DFT results

Within DFT-PBEsol, tetragonal In₂AlP₃ [I4̄m2] is found to have an enthalpy of formation of -0.3 eV per atom.
trigonal Ru₂Co₃AgAl₆ [P3̄m1] was studied in DFT-PBEsol (remark: doubtful: it includes the strain energy of another functional's geometry), where its enthalpy of formation equals -0.5 eV per atom.
Within DFT-r2SCAN, orthorhombic WTeMo₂O₁₂ [Imm2] (remark: doubtful: it includes the strain energy of another functional's geometry) is found to have an enthalpy of formation of -1.8 eV per atom.
A two-dimensional (2D) nanosheet of trigonal Sc₂Ge₂S₅ [P3̄m1] (layer count 1) was studied in LAK (remark: doubtful: it includes the strain energy of another functional's geometry), where its enthalpy of formation equals -1.2 eV per atom.
2H-CuAlO2 [P63/mmc] was studied in SevenNet-l3i5 (machine-learned potential), where its enthalpy of formation equals -2.1 eV per atom.
Within DFT-r2SCAN, trigonal CaMn₂PAs [P3m1] (remark: doubtful: it includes the strain energy of another functional's geometry) is found to have an enthalpy of formation of -0.6 eV per atom.
A sheet of alpha-GeSe [Pnma] (1 layer) was studied in rev-vdW-DF2, where its enthalpy of formation equals -0.1 eV per atom.
Within PET-MAD-S 1.6 (machine-learned potential), cubic SnSe₂ [Fd3̄m] is found to have an enthalpy of formation of -0.4 eV per atom. Measurements on SnSe2 (P-3m1) find a formation enthalpy of -124.7 kJ/mol (298 K).
AgBiSCl2 [Cmcm] was studied in PET-OMat-S (machine-learned potential), where its enthalpy of formation equals -0.7 eV per atom.
SiGe7 [P-43m] was studied in DFT (LDA), where its enthalpy of formation equals 0.0 eV per atom.
monoclinic In₂AlGaS₃Se [Pm] was studied in DFT-PBEsol, where its enthalpy of formation equals -0.6 eV per atom.
Within DFT-r2SCAN, monoclinic Mn₂IrPt [C2/m] (remark: not the ground state; doubtful: it includes the strain energy of another functional's geometry) is found to have an enthalpy of formation of -0.2 eV per atom.